DFT results

Ta<sub>2</sub>O<sub>5</sub>(100) grown on HfO<sub>2</sub>(011) (Pbca) by r2SCAN+rVV10 => work of separation 1.97 J/m², minimum atom–atom distance between film and substrate 2.02 Å, dipole-induced potential shift at the interface 0.947 eV
CaH<sub>2</sub>(011)/GaAs(110) by r2SCAN+rVV10 with HSE06 band edges => VBO (film relative to the substrate) -2.20 eV, CBO (film relative to the substrate) 0.621 eV
MnPt(110) grown on YCuS<sub>2</sub>(100), coincidence cell 3 by r2SCAN+rVV10 (remark: this method failed a lab check: work of separation) => work of separation 1.40 J/m²
PaAs(100) grown on Cs(100) by r2SCAN+rVV10 => work of separation 0.401 J/m², minimum atom–atom distance between film and substrate 3.51 Å, ΔΦ (film relative to the substrate) 1.26 eV
NiO(100)/BaHfN<sub>2</sub>(001) by r2SCAN+rVV10 with HSE06 band edges => VBO (film relative to the substrate) -0.967 eV, CBO (film relative to the substrate) 1.52 eV
Al(110) grown on LiAlSi(110) by r2SCAN+rVV10 => minimum atom–atom distance between film and substrate 2.45 Å, dipole-induced potential shift at the interface 0.371 eV
NaBr(100) grown on PbZrO<sub>3</sub>(001) by r2SCAN+rVV10 => work of separation 0.945 J/m², minimum atom–atom distance between film and substrate 2.51 Å, dipole-induced potential shift at the interface 0.978 eV
Mo<sub>x</sub>W<sub>1−x</sub>Se<sub>2</sub> (x = 0.25)/MoTe<sub>2</sub> vdW heterojunction by HSE06 with r2SCAN's spin-orbit shift => theoretical E<sub>g</sub>(bottom layer) 1.37 eV, theoretical E<sub>g</sub>(top layer) 1.74 eV
ErNiSb(110)/CuInS<sub>2</sub>(110) by r2SCAN+rVV10 with HSE06 band edges (remark: 4f levels left out) => VBO (film relative to the substrate) 0.739 eV, CBO (film relative to the substrate) -0.0517 eV
MgBr<sub>2</sub>/WSTe vdW heterojunction by r2SCAN+rVV10 with HSE06 band edges => CBO (top layer relative to the bottom layer) 0.776 eV
P63/mmc Hf2S(0001) on Cmcm InVO4(010) by r2SCAN+rVV10 with HSE06 band edges (remark: this method failed a lab check: a barrier's change between two metals on one substrate) => n-SBH 1.33 eV, p-SBH 3.32 eV
orthorhombic AuIn<sub>4</sub>Sr in Cmcm, No. 63 by r2SCAN => rigidity modulus 24 GPa, Young's modulus E 62 GPa
ZrSe<sub>3</sub>(101)/ZnIn<sub>2</sub>Se<sub>4</sub>(100) by r2SCAN+rVV10 with HSE06 band edges => VBO (film relative to the substrate) 0.703 eV, CBO (film relative to the substrate) -0.166 eV
monolayer MoSSe (Se side down) on TiTe2 by r2SCAN+rVV10 => unrelaxed separation energy per unit area 0.277 J/m², out-of-plane spacing between the 2D layer and the electrode 3.63 Å, work function Φ of the contact 5.03 eV, vacuum level shift on adding the 2D layer 0.660 eV
hexagonal In<sub>3</sub>Lu<sub>3</sub>Rh<sub>2</sub> in P-62m, No. 189 by r2SCAN => rigidity modulus 42 GPa, Young's modulus E 111 GPa
TiSe<sub>2</sub>/1L GaS junction by r2SCAN+rVV10 => unrelaxed separation energy per unit area 0.273 J/m², out-of-plane spacing between the 2D layer and the electrode 3.24 Å, work function Φ of the contact 5.52 eV, vacuum level shift on adding the 2D layer -0.142 eV
Nb<sub>2</sub>O<sub>5</sub>(001)/AgCu<sub>2</sub>PS<sub>4</sub>(010) by r2SCAN+rVV10 with HSE06 band edges => VBO (film relative to the substrate) -2.85 eV, CBO (film relative to the substrate) -1.23 eV
Li<sub>3</sub>P(0001)/cubic HfO<sub>2</sub>(111) by r2SCAN+rVV10 with HSE06 band edges => VBO (film relative to the substrate) 4.31 eV, CBO (film relative to the substrate) 0.164 eV
Ag(111) on an olivine-structured Mg<sub>2</sub>SiO<sub>4</sub>(100) substrate by r2SCAN+rVV10 => vertical distance across the interface 2.31 Å
CoSi<sub>2</sub>(111) grown on Sb<sub>2</sub>Te<sub>2</sub>Se(0001) by r2SCAN+rVV10 (remark: this method failed a lab check: work of separation) => work of separation 0.419 J/m²
SrBiO<sub>3</sub>(011) grown on SiC(111)A (F-43m), coincidence cell 3 by r2SCAN+rVV10 => work of separation 4.86 J/m², minimum atom–atom distance between film and substrate 1.62 Å, dipole-induced potential shift at the interface -0.620 eV
Fm-3m PbSe(100) on P6322 BaAl2O4(0001), fit 2 by r2SCAN+rVV10 => work of separation 0.954 J/m², minimum atom–atom distance between film and substrate 2.44 Å, dipole-induced potential shift at the interface 0.457 eV
P4/nmm LaOF(101) on P21/m In6S7(101) by r2SCAN+rVV10 => work of separation 0.530 J/m², minimum atom–atom distance between film and substrate 2.17 Å, dipole-induced potential shift at the interface -0.981 eV
Fe(100)/1L α-In<sub>2</sub>Se<sub>3</sub> (octahedral In down) junction by r2SCAN+rVV10 with HSE06 band edges (remark: the sheet didn't stay whole; this method failed a lab check: a barrier's change between two contacts, against spectra) => n-SBH 0.259 eV, p-SBH 1.28 eV